DFT results

Task: estimate the PBE+D4 result for Bi2Sb2Se3Te3 in C2/m (remark: doubtful: it includes the strain energy of another functional's geometry).
Answer: energy of formation -0.3 eV per atom

Q: What does PBEsol give for the (100) surface of Pt2GeSi in Pmn21 (7.3 Å film)?
A: The work function is 4.9 eV.

Q: What does PET-OMat-S (machine-learned potential) give for YMn2GeC in Cmcm, No. 63?
A: The lowest optical phonon at the zone centre (negative if imaginary) is 117.9 cm⁻¹.

Q: What does r2SCAN+rVV10 give for a Cd_Al center (site 1 of 4) in Al2GaN3 in P3m1, No. 156 (1/16 substitution) (remark: doubtful: it includes the strain energy of another functional's geometry)?
A: The substitution energy is 6.2 eV.

Task: estimate the HSE06 result for the (010) surface of AgCuS in Cmcm (10.1 Å film).
Answer: electron affinity 4.2 eV

Q: What does LDA give for Y2Zn17 in R-3m, No. 166?
A: The density of states within about 0.4 eV of the Fermi level is 0.245 states/eV per atom.

Q: What does PET-OMat-S (machine-learned potential) give for Ag2InGaTe4 in I-4?
A: The elastic Debye temperature is 164.6 K.

Q: What does SCAN give for a Ge_Ga center in In2GaSb3 in Cm, No. 8 (1/5 substitution) (remark: doubtful: it includes the strain energy of another functional's geometry)?
A: The substitution energy is 0.8 eV.

Task: estimate the PBE result for the Mg3Au (0001) surface in P-3c1, No. 165 (4.3-Å-thick slab).
Answer: mean distance to the nearest neighbour 2.749 Å, distance between the film's outermost nuclei 2.747 Å and shortest distance between two atoms 2.722 Å

Q: What does HSE06@PBE give for the (11-20) surface of MgCdZnO3 in P3m1 (5.0 Å film)?
A: The ionization potential is 6.9 eV.

Task: estimate the PBE result for a Nb_Cr center in Cr3Si in Pm-3n, No. 223 (4.17% Nb doping).
Answer: density of states within about 0.4 eV of the Fermi level 0.665 states/eV per atom

Q: What does HSE06@PBE give for a two-dimensional crystal of Janus SnSSe in P3m1, No. 156 (layer count 2) (remark: doubtful)?
A: The ionization potential is 6.3 eV.

Task: estimate the PBE result for the orthorhombic BaF2 (001) surface in Pnma, No. 62 (8.0-Å-thick slab).
Answer: surface energy 0.3 J/m²
In experiments on BaF2 (phase not stated), the surface energy is 0.28 J/m² (78 K).

Q: What does PBE give for the MoGeSi (110) surface in I4mm, No. 107 (4.6-Å-thick slab)?
A: The work function is 4.2 eV.

Task: estimate the LDA result for the ordered GaP0.8As0.2 (100) surface in Imm2, No. 44 (7.9-Å-thick slab).
Answer: electron affinity 4.2 eV

Q: What does LDA give for BaZnAsF in P4/nmm, No. 129?
A: The volume is 20 Å³ per atom.

Q: What does LDA give for the Li2LuCl5 (100) surface in I4/m, No. 87 (12.1-Å-thick slab)?
A: The computed band gap is 3.2 eV.

Q: What does LDA give for the Pb3STe2 (100) surface in I4/mmm, No. 139 (6.7-Å-thick slab) (remark: doubtful: it includes the strain energy of another functional's geometry)?
A: The surface energy is 0.6 J/m².

Task: estimate the WC result for the (100) surface of tetragonal InTe in I4/mcm (12.9 Å film) (remark: doubtful: it includes the strain energy of another functional's geometry).
Answer: surface energy 0.2 J/m²

Task: estimate the r2SCAN result for a sheet of In2SeS in P63mc (1 layer).
Answer: mean electron mass 0.23 electron masses

Task: estimate the HSEsol result for the TiNbO4 (100) surface in I-4m2, No. 119 (5.9-Å-thick slab).
Answer: net moment 0.1 μB per atom

Q: What does HSE03 give for AlGa3P2As2 in Cm?
A: The computed band gap is 1.8 eV.

Q: What does HSEsol give for the CdHgSSe (11-20) surface in P3m1, No. 156 (6.5-Å-thick slab)?
A: The computed smallest direct gap is 2.239 eV.

Q: What does CHGNet 0.3.0+D3(BJ) (machine-learned potential) give for the Rb2SnF6 (10-10) surface in P-3m1, No. 164 (10.7-Å-thick slab)?
A: The surface energy is 0.3 J/m².